crystal & symmetry & system & method & remark & total energy minus that of the C2/m configuration in which 67% of pairs are unlike [meV per atom] \\
\hline
In$_{3}$TiSn$_{2}$O$_{6}$ & C2/m, #12 & ordered, space group C2/m, 56% unlike pairs & MACE-MPA-0 (machine-learned potential) & - & -1.064 \\
LaY$_{2}$In$_{3}$Se$_{6}$ & C2/m, #12 & ordered, space group C2/m, 56% unlike pairs & hybrid DFT (HSE06) & - & -0.874 \\
HfZn$_{3}$AlGa$_{2}$ & C2/m, #12 & ordered, space group C2/m, 33% unlike pairs & r2SCAN+SOC & doubtful: it includes the strain energy of another functional's geometry & 3.333 \\
HfSiGe2O8 & P-1 & P-1 order with 67% unlike pairs & hybrid DFT (HSE06) & - & 19.09 \\